Simulation summary

Calculations on ordered Ge$_{0.75}$Si$_{0.25}$ (R3m) with GGA-PBEsol yield an a-axis length of 3.975 Å and a lattice constant c of 19.46 Å.
Calculations on TaMoN$_2$ (tantalum molybdenum nitride) (P3) with r²SCAN yield an a-axis length of 5.170 Å and a lattice constant c of 5.759 Å.
With GGA-PBE, we obtain for GdRuPdSi2 (I-4m2) an a-axis length of 4.089 Å, a lattice constant c of 10.14 Å, a theoretical density of 8.244 g/cm3, a ⟨d$_{NN}$⟩ of 2.569 Å and a minimum distance between any two atoms of 2.426 Å.
With GGA-PBEsol, we obtain for Cu substituting for Co in double perovskite WCoBa<sub>2</sub>O<sub>6</sub> (1 of 4 replaced) an a-axis length of 8.035 Å, an average bond length at the dopant site (6 nearest neighbors) of 2.101 Å and an atomic volume change ΔΩ/Ω$_0$ of 0.543 %.